DFT results

According to r2SCAN, Ca3LaSi4 (space group Pmm2) has a magnetic moment per atom of 0.04 μB per atom.